According to PBEsol, orthorhombic MnFePtNi (Pmmm) (ε_[001] = +1.5%, uniaxial) has an atomic volume of 12.3 Å3/atom.

At the PBE level, orthorhombic PtNiCu₂Al₄ (Pmmm) shows an atomic volume of 13.4 Å3/atom.

At the revPBE level, GaAlNAs (P3m1) shows a near-Fermi-level density of states (DOS, window half-width ≈ 0.2 eV) of 0.140 states/eV per atom.

According to LDA, monoclinic In₄AlGaSe₃S₃ (Cm) (+2% equibiaxial strain in (001), other strain components zero) has a calculated lowest direct band-gap energy E_dir of 1.183 eV.

At the LDA level, tetragonal PtMnSb (I4̄m2) (remark: not the ground state) shows a formation energy from the elements of -0.10 eV/atom.

At the r2SCAN level, a freestanding sheet of ordered Sn₀.₅Ge₀.₅Se₂ shows an electron affinity (EA) of 5.65 eV.

According to PBE0@PBE, tetragonal BaAl₂HfO₆ (I4̄2m) has a calculated lowest direct band-gap energy E_dir of 5.810 eV.

At the PBEsol level, trigonal YInGa₂O₆ (P3̄m1) shows a stiffness matrix element C13 of 142.1 GPa, a stiffness matrix element C33 of 259.8 GPa, a stiffness matrix element C44 of 98.49 GPa, a ν (Hill average) of 0.318, a polycrystalline longitudinal sound velocity of 6.759 km/s and a shear sound speed (polycrystalline) of 3.489 km/s.

At the PET-OMAD-S+D3(BJ) (machine-learned potential) level, rhombohedral BaHgF₂Cl₂ (R3̄m) (remark: without LO-TO splitting) shows a highest-frequency Γ mode without LO–TO splitting of 331 1/cm.

According to PBE, Ba2SnNbO6 (P4/mmm) has a formation energy from the elements of -2.50 eV/atom.

At the LDA level, monoclinic Mg₅CdO₆ (Cm) (lattice fixed to that of Mg₅ZnO₆) shows a directionally averaged hole effective mass (harmonic mean) of 2.829 m_e.

According to LDA, Mo6Cu7 (R-3m) has an atomic volume of 12.7 Å3/atom.

At the PBE level, rhombohedral ordered Na₀.₅Li₀.₅NbO₃ (R3) shows an electron effective mass of 1.19 m_e.

At the PET-OMAD-S+D3(BJ) (machine-learned potential) level, MoW3S8 (Imm2) (+1.2% uniaxial strain along [001]) shows an elastic strain energy of 1.670 meV atom⁻¹ and a uniaxial stress (tension positive) of 2.725 GPa.

At the SevenNet-l3i5 (machine-learned potential) level, SnGeTiSiO8 (Imm2) shows an atomic volume of 10.2 Å3/atom.

According to SevenNet-0+D3(BJ) (machine-learned potential), trigonal ordered Zr₀.₅Ti₀.₅S₂ (P3̄m1) ((0001) biaxial strain, ε = +3%) has a lowest zone-center optical phonon frequency (negative if imaginary) of 28.21 1/cm.